First-principles data

According to PBEsol, Cl substituting for Br in FrMnBr3 in P63/mmc (1 in 18) (remark: not the ground state) has a total magnetic moment per cell of 30 Bohr magnetons and a largest on-site spin moment of 4.458 Bohr magnetons. According to rSCAN, Vac(N)[0] (site 2 of 3) in tetragonal ScAl5N6 in P-4m2, #115 (48-atom supercell) (remark: doubtful: the moment doesn't fit the electron count, so bands are partly filled on this k-mesh) has a total magnetic moment per cell of 0.556 Bohr magnetons and a largest on-site spin moment of 0.051 Bohr magnetons. According to BLYP+D3, Au substituting for Mg in antifluorite Mg2Ge in Fm-3m (1 in 16) (remark: doubtful) has a total magnetic moment per cell of 0.003 Bohr magnetons and a largest on-site spin moment of 0.000 Bohr magnetons. At the HSE06 level, Sn(In) in hexagonal CoNi2InSb in P-6m2, #187 (sublattice concentration 1/6) (remark: doubtful) shows a total magnetic moment per cell of 13.94 Bohr magnetons. At the LDA level, Hf substituting for Ta in wolframite-type ScTaO4 in P2/c (1 in 4) shows a total magnetic moment per cell of 0.977 Bohr magnetons and a largest on-site spin moment of 0.114 Bohr magnetons. At the r²SCAN level, Va(V)[0] in a sheet of VCdI4 (36-atom supercell) shows a total magnetic moment per cell of 13 Bohr magnetons and a largest on-site spin moment of 2.743 Bohr magnetons. At the TM level, Mn(Fe) (site 2 of 2) in angelellite (Fe4As2O11) in P-1, #2 (sublattice concentration 1/8) (remark: not the ground state) shows a total magnetic moment per cell of 35 Bohr magnetons and a largest on-site spin moment of 4.051 Bohr magnetons. According to PBEsol, Vac(Mg)[0] in tetragonal KMgBi in P4/nmm, #129 (24-atom supercell) (remark: doubtful) has a total magnetic moment per cell of 0.220 Bohr magnetons and a largest on-site spin moment of 0.026 Bohr magnetons. According to PBEsol, a neutral H interstitial in InGa2P3 in P3m1 (36-atom cell) (remark: doubtful) has a total magnetic moment per cell of 0.264 Bohr magnetons and a largest on-site spin moment of 0.045 Bohr magnetons. According to PBEsol+SOC, Y(Mo) in 2H-MoSe2 in P63/mmc, #194 (sublattice concentration 1/8) (remark: doubtful: the moment doesn't fit the electron count, so bands are partly filled on this k-mesh) has a total magnetic moment per cell of 2.057 Bohr magnetons, a largest on-site spin moment of 0.410 Bohr magnetons and a maximum absolute site-resolved orbital moment m_orb of 0.027 Bohr magnetons. At the r²SCAN+rVV10 level, Nb(Ag) in trigonal AgAlS2 in P3m1, #156 (sublattice concentration 1/9) shows a total magnetic moment per cell of 4 Bohr magnetons and a largest on-site spin moment of 1.913 Bohr magnetons. At the r²SCAN level, Sb(Se) in tetragonal Be2SeTe in P-4m2, #115 (sublattice concentration 1/16) shows a total magnetic moment per cell of 1 Bohr magnetons and a largest on-site spin moment of 0.202 Bohr magnetons. At the HSE12s level, Re(Cu) in chalcopyrite CuAlTe2 (sublattice concentration 1/10) shows a total magnetic moment per cell of 2 Bohr magnetons and a largest on-site spin moment of 1.405 Bohr magnetons. According to PBEsol, a neutral O interstitial in BaUSi2O8 in Cmcm (24-atom cell) (remark: doubtful) has a total magnetic moment per cell of 2 Bohr magnetons. At the r²SCAN+SOC level, Vac(Sc)[0] (site 2 of 2) in monoclinic Sc2S3 in C2/c, #15 (30-atom supercell) (remark: doubtful: the moment doesn't fit the electron count, so bands are partly filled on this k-mesh) shows a total magnetic moment per cell of 2.704 Bohr magnetons, a largest on-site spin moment of 0.350 Bohr magnetons and a maximum absolute site-resolved orbital moment m_orb of 0.005 Bohr magnetons. At the PBEsol level, Sn(Al) (site 1 of 3) in monoclinic Cu3GaAl2Se6 in C2, #5 (sublattice concentration 1/8) (remark: doubtful) shows a total magnetic moment per cell of 0.333 Bohr magnetons and a largest on-site spin moment of 0.050 Bohr magnetons. At the PBEsol level, Sb(Pb) in orthorhombic PbCd3SSe3 in Pmm2, #25 (sublattice concentration 1/4) shows a total magnetic moment per cell of 1 Bohr magnetons and a largest on-site spin moment of 0.284 Bohr magnetons. According to AK13, Cu substituting for Ni in Rb2CaNiF6 in Fm-3m (1 in 4) has a total magnetic moment per cell of 6.997 Bohr magnetons and a largest on-site spin moment of 1.771 Bohr magnetons. At the r²SCAN+rVV10 level, Cu substituting for Ni in Rb2NiF4 in I4/mmm (1 in 4) shows a total magnetic moment per cell of 1 Bohr magnetons and a largest on-site spin moment of 1.722 Bohr magnetons. According to MVS, Vac(In)[0] (site 4 of 5) in trigonal ScIn5N6 in P3m1, #156 (36-atom supercell) has a total magnetic moment per cell of 3 Bohr magnetons and a largest on-site spin moment of 0.597 Bohr magnetons. According to rVV10, Zr(i)[0] in orthorhombic ZrSnS3Se in Pmn21, #31 (24-atom supercell) (remark: doubtful) has a total magnetic moment per cell of 0.357 Bohr magnetons and a largest on-site spin moment of 0.042 Bohr magnetons. According to PBEsol, Mn(Ga) in tetragonal Ga2S2Te in I41md, #109 (sublattice concentration 1/12) has a total magnetic moment per cell of 4 Bohr magnetons and a largest on-site spin moment of 3.567 Bohr magnetons. At the PBEsol level, Ir(Si) in ringwoodite (Mg2SiO4) (sublattice concentration 1/4) shows a total magnetic moment per cell of 1 Bohr magnetons and a largest on-site spin moment of 0.468 Bohr magnetons. According to PBEsol, Vac(Sc)[0] (site 2 of 5) in monoclinic YSc5AlN7 in Cm, #8 (28-atom supercell) (remark: doubtful: the moment doesn't fit the electron count, so bands are partly filled on this k-mesh) has a total magnetic moment per cell of 1.495 Bohr magnetons and a largest on-site spin moment of 0.326 Bohr magnetons.